Simulation summary

We ran HSE06 on the (011) face of BiPS4 in Ibca (2 S termination above BiS3, from the bulk band edges) and found that its ionization potential (IP) is 6.6 eV.
We ran HSE06 on a H interstitial defect (H_i) in beta-Li3TaO4 and found that its (+/-) level relative to the valence band maximum is 4.71 eV and its (+/-) level's depth below the conduction band minimum is 1.51 eV.